Computed values

crystal & space group & system & functional & remark & top optical phonon [cm-1] & measured \\
\hline
TaRh₂B₄ & Immm & uniaxial strain ε = -1.5% along [001] & PBEsol & without LO-TO splitting & 782 & - \\
Si-III & - & biaxial ε∥ = -2%, (001) plane & PBEsol & without LO-TO splitting & 483 & unstrained Si (Fd-3m): highest zone-centre phonon 520 cm⁻¹ (Raman scattering) \\